Compound  Symmetry  System  Functional  Adsorption energy of H2O by r2SCAN [eV]  Adsorption energy of NH3 by r2SCAN [eV]  Adsorption energy of H2O less that of NH3 by r2SCAN [eV]
Cu7Ag  Pmmm  -  r²SCAN  -0.50  -0.76  0.264
CaYCu3  Cmcm  (010) surface  r²SCAN  -0.79  -0.68  -0.108
UCo5(10-11)  R-3m  -  r²SCAN  -0.80  -1.19  0.393
Sm2Fe4Co13(001)  C2/m  slab: large  r²SCAN  -0.99  -1.07  0.079
Zr3Ru(110)  I-42m  slab: large  r²SCAN  -1.10  -1.26  0.163
CeTmRu(011)  Pnma  -  r²SCAN  -1.05  -0.88  -0.177
Ba3Cu4Sb4(110)  Immm  slab: large  r²SCAN  -0.79  -0.74  -0.052
Ru3Rh  P63/mmc  (0001) surface  r²SCAN  -0.55  -1.07  0.52
YRhSi(210)  Pnma  slab: large  r²SCAN  -0.98  -1.11  0.131
ScCu2Al(110)  Fm-3m  -  r²SCAN  -1.02  -1.20  0.18
Ni2ZrGe(10-12)  P6_3/mmc  -  r²SCAN  -1.13  -1.30  0.167
Ag13Zn2  C2/m  slab: large  r²SCAN  -0.24  -0.49  0.254